The reaction AlMe3 → C3H8Al* + H* (by C-H scission; AlMe3 = trimethylaluminium) at a full inhibitor layer of bis(dimethylamino)dimethylsilane (bound by SiMe2(NMe2)2 → SiC6H17N2* + ½ H2; 1.9 per nm²) on clean Ru(0001) surface (in-plane cell area 1.57 nm²) was studied in r²SCAN+rVV10 (remark: not checked against measurements; other bonds change too; the inhibitors move aside, over an unknown barrier), where its reaction energy (from the separated reactants to the adsorbed products) equals -1.66 eV.

Within RPBE//rev-vdW-DF2, AlF* + H* → Al* + HF* on the Mo(110) surface (remark: this method puts whole depositions too far uphill) is found to have a reaction energy (each species adsorbed separately) of 2.41 eV.